Calculations on the H2 + holey h-BN system (one molecule on a free-standing single layer, six atoms of one ring removed, 6 rim atoms bearing one H apiece) (at the transition state for permeation) with HSE06-D3(BJ) on r2SCAN+rVV10 geometries yield a calculated Γ–Γ electronic gap with 72 membrane atoms per supercell of 5.47 eV.